compound & space group & functional & Pt 5d PDOS per atom integrated over occupied states & platinum 5d band centre (filled states only, Fermi level at zero) [eV] & Cu 3d PDOS per atom integrated over occupied states & copper 3d band centre (filled states only, Fermi level at zero) [eV] & In 5s PDOS per atom integrated over occupied states & indium 5s band centre (filled states only, Fermi level at zero) [eV] \\
\hline
intermetallic Pt$_3$Cu$_2$In & Cmmm & r2SCAN & 9.1 & -3.13 & 9.7 & -2.39 & 1.1 & -6.82 \\